First-principles data

With LAK with a full core hole on r2SCAN geometries, we obtain for a hydroxyl's O at interstitial H (charge +1) in amorphous InGaZnO4 (cooled at 270 K/ps) (remark: such values missed their lab check; a learned potential made the glass; some sites include a lasting rearrangement of the glass) a mean O K-edge NEXAFS onset of the 6 sites having 1 In, 1 Ga and 1 Zn as bonded neighbours (threshold of 0.25 Mb, spectra broadened by 1 eV and calibrated to the experimental peak of ZnO) of 533.81 eV, a mean O K-edge onset energy of the 6 sites coordinated by 1 In and 2 Zn (at a cross section of 0.25 Mb, 1 eV broadening, aligned to the experimental ZnO peak) of 533.38 eV, a 36-site mean of the normalised first moment M1/M0 of the O K-edge XAS (528–548 eV integration window, 1 eV broadening, calibrated against the measured ZnO peak) of 539.38 eV, a centroid energy Ec of the O K-edge X-ray absorption spectrum (integration window 528–548 eV, 1 eV broadening, measured ZnO peak as energy calibrant, smallest value for 36 sites) of 538.79 eV, an O K-edge XANES centroid energy (max. of 36 sites, range 528–548 eV, broadening 1 eV, calibrated to the expt. ZnO peak) of 540.02 eV and a 1σ scatter in the centre of gravity of the oxygen K-edge absorption among 36 sites of 0.30 eV. With r2SCAN with a full core hole, we obtain for an O atom (neighbours Ga at 1.96 Å (which has 5 O), In at 2.10 Å (6 O), In at 2.28 Å (6 O), In at 2.37 Å (6 O)) in amorphous In-Ga-Zn oxide (In:Ga:Zn = 2:3:1) (defect-free, quenched sample 3, 1 eV broadening, energy scale calibrated to ZnO's measured peak) (remark: such values missed their lab check; a learned potential made the glass) an O K-edge absorption onset at a cross section of 0.25 Mb of 531.87 eV, an O K-edge absorption centroid position in the 528–548 eV window of 538.38 eV, a photon energy of the 1st of 3 absorption maxima at the oxygen K edge of 533.4 eV, an O K-edge NEXAFS peak energy (2nd peak out of 3) of 536.3 eV and a position of the 3rd of 3 oxygen K-edge X-ray absorption peaks of 538.5 eV. With r2SCAN with a full core hole, we obtain for an O atom (neighbours Zn at 2.00 Å (which has 4 O), In at 2.11 Å (5 O), In at 2.19 Å (6 O), In at 2.41 Å (5 O); 3.24 Å from the defect) at an O vacancy (charge 0; the missing O was bonded to 3 In; nearest metals In at 1.7 Å, In at 1.8 Å, In at 2.1 Å, In at 3.5 Å and In at 3.8 Å) in amorphous In-Zn oxide (In:Zn = 5:1) (1 eV broadening, energy scale calibrated to ZnO's measured peak) (remark: such values missed their lab check; a learned potential made the glass; it may ionize in a larger cell) an O K-edge absorption onset at a cross section of 0.25 Mb of 531.32 eV, an O K-edge absorption centroid position in the 528–548 eV window of 538.35 eV, a photon energy of the 1st of 4 absorption maxima at the oxygen K edge of 533.3 eV, an O K-edge NEXAFS peak energy (2nd peak out of 4) of 537.1 eV, a position of the 3rd of 4 oxygen K-edge X-ray absorption peaks of 538.9 eV and an O K-edge NEXAFS peak position (4th of 4) of 546.9 eV. Calculations on an O atom (neighbours Ga at 1.86 Å (which has 4 O), Ga at 1.87 Å (4 O), Zn at 2.32 Å (5 O), In at 2.42 Å (4 O); 3.23 Å from the defect) at an O vacancy (charge 0; the missing O was bonded to 1 In and 1 Ga; nearest metals Ga at 1.6 Å, In at 1.7 Å, Ga at 2.8 Å, Zn at 3.0 Å and Ga at 3.7 Å) in amorphous phase of In-Ga-Zn-O with 1:4:1 cation stoichiometry (spectral broadening 1 eV, measured ZnO peak used as the energy calibration standard) with r2SCAN with half a core hole (remark: such values missed their lab check; a learned potential made the glass) yield an O K-edge absorption onset at a cross section of 0.25 Mb of 532.37 eV, an O K-edge absorption centroid position in the 528–548 eV window of 538.73 eV, a photon energy of the 1st of 3 absorption maxima at the oxygen K edge of 536.5 eV, an O K-edge NEXAFS peak energy (2nd peak out of 3) of 538.0 eV and a position of the 3rd of 3 oxygen K-edge X-ray absorption peaks of 541.5 eV. With r2SCAN with half a core hole, we obtain for an O atom (neighbours Ga at 1.91 Å (which has 4 O), Ga at 2.07 Å (5 O), In at 2.23 Å (5 O), In at 2.24 Å (7 O)) in amorphous InGaO_x (In/Ga = 3/1) (quenched structure 5, no defects, broadening of 1 eV, energy axis shifted so the ZnO peak matches experiment) (remark: such values missed their lab check; a learned potential made the glass) an O K-edge absorption onset at a cross section of 0.25 Mb of 532.30 eV, an O K-edge absorption centroid position in the 528–548 eV window of 538.77 eV, a photon energy of the 1st of 2 absorption maxima at the oxygen K edge of 534.2 eV and an O K-edge NEXAFS peak energy (2nd peak out of 2) of 540.4 eV. Calculations on an O atom (of a hydroxyl; neighbours Ga at 1.89 Å (which has 4 O), Ga at 2.00 Å (5 O); H at 0.967 Å; 0.97 Å from the defect) at interstitial H (charge +1; as a hydroxyl; nearest metals Ga at 2.5 Å, Ga at 2.5 Å, Ga at 2.7 Å, Ga at 2.8 Å and Ga at 3.1 Å) in amorphous InGaO_x (In/Ga = 1/5) (spectral broadening 1 eV, measured ZnO peak used as the energy calibration standard) with r2SCAN with a full core hole (remark: such values missed their lab check; a learned potential made the glass) yield an O K-edge absorption onset at a cross section of 0.25 Mb of 533.95 eV, an O K-edge absorption centroid position in the 528–548 eV window of 539.82 eV, a photon energy of the 1st of 4 absorption maxima at the oxygen K edge of 535.8 eV, an O K-edge NEXAFS peak energy (2nd peak out of 4) of 540.6 eV, a position of the 3rd of 4 oxygen K-edge X-ray absorption peaks of 543.0 eV and an O K-edge NEXAFS peak position (4th of 4) of 546.3 eV. With r2SCAN with a full core hole, we obtain for an O atom (neighbours Ga at 1.85 Å (which has 4 O), Ga at 1.88 Å (3 O), Zn at 2.18 Å (5 O); 2.71 Å from the defect) at an O vacancy (charge 0; the missing O was bonded to 3 Ga; nearest metals Ga at 1.5 Å, Ga at 1.9 Å, Ga at 2.5 Å, Ga at 3.1 Å and Ga at 3.5 Å) in amorphous GaZnO_x (Ga/Zn = 5/1) (spectral broadening 1 eV, measured ZnO peak used as the energy calibration standard) (remark: such values missed their lab check; a learned potential made the glass) an O K-edge absorption onset at a cross section of 0.25 Mb of 532.27 eV, an O K-edge absorption centroid position in the 528–548 eV window of 538.28 eV, a photon energy of the 1st of 2 absorption maxima at the oxygen K edge of 534.3 eV and an O K-edge NEXAFS peak energy (2nd peak out of 2) of 537.2 eV. Calculations on an O atom (of a hydroxyl; neighbours Ga at 1.85 Å (which has 4 O), Ga at 1.87 Å (4 O); H at 1.053 Å; 1.05 Å from the defect) at interstitial H (charge +1; as a hydroxyl; nearest metals Ga at 2.2 Å, Ga at 2.4 Å, Ga at 2.6 Å, Ga at 3.1 Å and Zn at 3.3 Å) in amorphous GaZnO_x (Ga/Zn = 2/1) (spectral broadening 1 eV, measured ZnO peak used as the energy calibration standard) with LAK with a full core hole on r2SCAN geometries (remark: such values missed their lab check; a learned potential made the glass) yield an O K-edge absorption onset at a cross section of 0.25 Mb of 533.94 eV, an O K-edge absorption centroid position in the 528–548 eV window of 539.91 eV, a photon energy of the 1st of 2 absorption maxima at the oxygen K edge of 536.6 eV and an O K-edge NEXAFS peak energy (2nd peak out of 2) of 540.1 eV.